First-principles data

| Formula | Space group | Functional | CBM effective mass [m0] |
|---|---|---|---|
| Bi2Sc2STe5 | R3m | rVV10 | 0.51 |